- Ga2AlN3 (Cm, no. 8), C on the N site (site 4 of 6), 5.56% C-doped: DFT-LDA (remark: doubtful: the moment doesn't fit the electron count, so bands are partly filled on this k-mesh) net spin magnetic moment per cell 0.845 μ_B, maximum atom-resolved spin moment 0.322 μ_B
- C (R-3m, no. 166), substitutional Ga, +0.5% biaxial strain in the (111) plane, 1/32 doping: PBE0 (remark: doubtful) net spin magnetic moment per cell 0.250 μ_B, maximum atom-resolved spin moment 0.038 μ_B
- fluorite CdF2, neutral native F interstitial, supercell size: 24 atoms: DFT (PBE) net spin magnetic moment per cell 1 μ_B, maximum atom-resolved spin moment 0.446 μ_B
- M'-YTaO4 (P2/c, no. 13), neutral vacant Ta site, supercell size: 24 atoms: DFT (PBE) (remark: doubtful) net spin magnetic moment per cell 3.083 μ_B, maximum atom-resolved spin moment 0.890 μ_B
- WMoS4 (P-3m1, no. 164), neutral vacant Mo site, supercell size: 48 atoms: PBE+D3(BJ) (remark: doubtful: the moment doesn't fit the electron count, so bands are partly filled on this k-mesh) net spin magnetic moment per cell 1.768 μ_B, maximum atom-resolved spin moment 0.192 μ_B
- In3GaSe4 (Cm, no. 8), Pb on the Ga site, +1% biaxial strain in the (10-10) plane, 1/4 doping: r²SCAN+rVV10 (remark: doubtful: the moment doesn't fit the electron count, so bands are partly filled on this k-mesh) net spin magnetic moment per cell 0.627 μ_B, maximum atom-resolved spin moment 0.063 μ_B
- CaCu5-type YNi5, Hf on the Y site, site fraction 1/6: DFT-LDA (remark: doubtful) net spin magnetic moment per cell 2.786 μ_B
- Sc2Zn2InGaO8 (Cm, no. 8), neutral vacant Sc site (site 2 of 2), supercell size: 28 atoms: r2SCAN meta-GGA net spin magnetic moment per cell 3 μ_B, maximum atom-resolved spin moment 0.378 μ_B